r2SCAN+rVV10 predicts that phenol adsorbed on α-cristobalite SiO2(101) with 2.4 OSiMe3 and 2.4 OH per nm² (associative (non-dissociative) adsorption at 0.61 nm⁻²) (remark: distant slab atoms move, so it may depend on the cell's size; one of several forms of this termination) has a minimum H-bond length, surface O-H···O (H···acceptor distance) of 1.75 angstrom and a maximum adsorption-induced O–H bond length change of 0.015 angstrom.